{"compound": "V-phase Sc2AlSi2(201) surface", "method": "r²SCAN", "surface formation energy [J/m²]": 1.37}
{"compound": "copper(I) tetracyanoborate(221) surface", "space_group": "P-43m", "method": "r²SCAN", "remark": "perhaps lowered by a distortion", "surface formation energy [J/m²]": 0.36}